Computed values

We ran r²SCAN on the V$_{\mathrm{O}}$–H$_{\mathrm{i}}$ complex in bixbyite indium(III) oxide (No. 206) (charge +1, C1 symmetry, local vibrational mode: the highest of 3) (remark: the H fills the vacancy) and found that its share of the mode's kinetic energy (on the defect's H) is 0.96 and its angle of the motion from a ⟨110⟩ direction (for the defect's H) is 18 degrees.

We ran r²SCAN on the H$_{\mathrm{i}}$–N$_{\mathrm{i}}$ complex in monoclinic hafnia (charge +2, C1 symmetry, local vibrational mode: the 4th highest of 4) (remark: the structure may be metastable in r2SCAN) and found that its share of the mode's kinetic energy (on the defect's N) is 0.58, its share of the mode's kinetic energy (on an O 1.43 Å from the defect's N) is 0.21 and its share of the mode's kinetic energy (on an O 1.44 Å from the defect's N) is 0.18.

We ran r²SCAN on Ga on Si's site next to interstitial H in 4H-SiC (P63mc) (4H polytype, charge 0, C1 symmetry, local vibrational mode: the 3rd highest of 3, a bend or wag of H across its bond to C, in a phonon gap) and found that its share of the mode's kinetic energy (on the defect's H) is 0.52, its share of the mode's kinetic energy (on a nearby Si) is 0.08 and its angle of the motion from the c axis (for the defect's H) is 42 degrees.

When the C$_{\mathrm{Si}}$–K$_{\mathrm{i}}$ complex in α-quartz silica (No. 154) (charge 0, C1 symmetry, local vibrational mode: the 2nd highest of 3, in a phonon gap) is calculated with r²SCAN, the share of the mode's kinetic energy (on the defect's C) is 0.44, the share of the mode's kinetic energy (on an O 1.39 Å from the defect's C) is 0.14, the share of the mode's kinetic energy (on a nearby O) is 0.09, the share of the mode's kinetic energy (on an O 1.38 Å from the defect's C) is 0.08 and the angle of the motion from the c axis (for the defect's C) is 28 degrees.

We ran r²SCAN on H$_{\mathrm{i}}$ in diamond cubic silicon (No. 227) (charge -1, C3v symmetry, local vibrational mode: the 2nd highest of 2, a bend or wag of H across its bond to Si, 2-fold degenerate) (remark: may depend on the cell's size and k-points) and found that its share of the mode's kinetic energy (on the defect's H) is 0.97.

When the Si$_{\mathrm{Ga}}$–H$_{\mathrm{i}}$ complex in wurtzite gallium nitride (charge 0, Cs symmetry, local vibrational mode: the 9th highest of 11, in a phonon gap) is calculated with r²SCAN, the share of the mode's kinetic energy (on the defect's Si) is 0.47, the share of the mode's kinetic energy (on an N 1.82 Å from the defect's Si, the highest in share of 3 such) is 0.09, the share of the mode's kinetic energy (on an N 1.82 Å from the defect's Si, the 2nd highest in share of 3 such) is 0.06, the share of the mode's kinetic energy (on an N 1.82 Å from the defect's Si, the 3rd highest in share of 3 such) is 0.05, the share of the mode's kinetic energy (on an N 1.94 Å from the defect's Si) is 0.05 and the share of the mode's kinetic energy (on a Ga 1.93 Å from the defect's H) is 0.03.

We ran r²SCAN on Si on As's site next to Si on Ga's site in zinc-blende GaAs (F-43m) (charge 0, C3v symmetry, local vibrational mode: the 4th highest of 4) (remark: may lie within the host's longitudinal optical band) and found that its share of the mode's kinetic energy (on one of the defect's two Si) is 0.20, its share of the mode's kinetic energy (on the other of the defect's two Si) is 0.17, its share of the mode's kinetic energy (on a Ga 2.40 Å from the defect's Si, the highest in share of 3 such) is 0.09, its share of the mode's kinetic energy (on a Ga 2.40 Å from the defect's Si, the 2nd highest in share of 3 such) is 0.09, its share of the mode's kinetic energy (on a Ga 2.40 Å from the defect's Si, the 3rd highest in share of 3 such) is 0.09 and its share of the mode's kinetic energy (on an As 2.41 Å from the defect's Si, the highest in share of 3 such) is 0.05.

When the P$_{\mathrm{Si}}$–P$_{\mathrm{Si}}$ complex in β-silicon nitride (No. 176) (charge 0, Cs symmetry, local vibrational mode: the highest of 4, mainly a stretch of N-P) is calculated with r²SCAN, the share of the mode's kinetic energy (on an N 1.54 Å from the defect's P) is 0.74, the share of the mode's kinetic energy (on the defect's P) is 0.18 and the share of the mode's kinetic energy (on a nearby Si) is 0.03.